P₂Rb₂Ti(010) surface (space group Ibam, #72) by band alignment (HSE06, as a correction to r2SCAN+rVV10) => lowest carrier injection barrier from CdTe calculated with the HSE06 hybrid functional -3.41 eV, HSE06 hole injection barrier from CdTe at the lowest-energy surface -3.41 eV, HSE06 conduction band offset relative to CdTe for the most stable surface 2.91 eV
CaNi₃(01-12) surface (space group R-3m, #166) by r²SCAN => E_vac − E_F 3.49 eV